{"formula": "TaMoS3Se", "sg": "R3m, No. 160", "xc": "r2SCAN meta-GGA", "remark": "doubtful: the cells may differ in a second way, such as a distortion that only some of them made, so their differences needn't come from the stated change", "density of states within about 0.4 eV of the Fermi level [states/eV per atom]": 0.359}
{"formula": "titanium gallium carbide (Ti2GaC)", "sg": "R-3m, No. 166", "case": "neutral gallium on the carbon site (Ga_C), 28 atoms/cell", "xc": "HISS", "density of states within about 0.4 eV of the Fermi level [states/eV per atom]": 0.269}